compound, symmetry, system, theory, remark, result, lab value
R-Nb2O5, C2/m, "(110) surface, 7.3 Å film", DFT-PBEsol, -, ionisation energy 6.8 eV, Nb2O5 (phase not stated): ionisation energy 7.79 eV
silicon carbide (SiC), No. 156, "(11-20) face, 9.3 Å film", optB88-vdW, doubtful: it includes the strain energy of another functional's geometry, surface formation energy 2.9 J/m2, SiC (phase not stated): mean surface energy 2.8 J/m² (ceramic)
cesium dichloroiodide (CsICl2), No. 166, "neutral Cl-on-I antisite, 32-atom cell", DFT (LDA), -, computed maximum gap around the Fermi energy 1.715 eV; computed electronic gap between occupied and empty levels 1.715 eV, -
YScInN3, I4mm, -, DFT-HSE06, -, computed lowest direct bandgap 1.755 eV, -
CeHfO4, No. 123, -, DFT-r2SCAN, doubtful: the cell and its end members may not have kept one structure, mixing enthalpy with respect to Fm-3m CeO2 and Fm-3m HfO2 66.65 meV atom⁻¹, -
AlGaN3Sc, No. 107, "S at the N position (next to 1 Al, 1 Ga and 4 Sc), under -2% of biaxial strain in the (001) plane, 6.67% S", revTPSS, doubtful, computed maximum gap around the Fermi energy 0.697 eV, -
ordered Mg0.5Cd0.5Se0.5S0.5, No. 8, -, DFT (LDA), -, electron effective mass m* 0.14 mₑ, -
ordered FeSe0.5Te0.5, No. 99, -, rev-vdW-DF2, -, density of states within about 0.2 eV of the Fermi energy 0.783 states/eV per atom; mean carrier speed at the Fermi energy 2.643 10⁵ m/s; spin polarization around the Fermi energy 0.82 %; largest on-site spin moment 1.745 μB, -
Cs5Sr2Sb3, I4/mmm, -, PET-OMat-S+D3(BJ) (machine-learned potential), -, G_VRH 8.54 GPa; aggregate Young's modulus Y (VRH) 21.74 GPa; elastic stiffness constant C11 26.78 GPa; elastic stiffness constant C12 11.81 GPa; elastic stiffness constant C13 9.59 GPa; elastic stiffness constant C33 27.74 GPa, -
As4Cd2InV, No. 82, "Au at the Cd position (site 2 of 2), 1 in 8", DFT-PBE, -, lattice parameter a 6.056 angstrom; c lattice constant 11.77 angstrom; average distance from the impurity site to the 4 nearest atoms 2.580 angstrom; relative change in mean atomic volume -0.943 %, -
NbMoN2, P-6m2, "(11-20) surface, 8.8 Å film", DFT-PBE, doubtful: it includes the strain energy of another functional's geometry, surface formation energy 1.7 J/m2, -
ordered In0.6Ga0.4P0.2As0.8, No. 44, -, PET-OMAD-S (machine-learned potential), -, incompressibility 59 GPa, -